Calculated properties

compound  system  functional  remark  E_t − E_v (+2/+1), In0.5Ga0.5P [eV]  energy from the +2/+1 defect transition level up to the In0.5Ga0.5P CBM [eV]
As vacancy near the interface of pseudomorphic In0.5Ga0.5P on GaAs(001)  2.1 Å into the GaAs from interface 1, at a site bonded to 4 Ga  HSE  one site in one model; one charge is only metastable; this method missed its lab check  0.11  1.65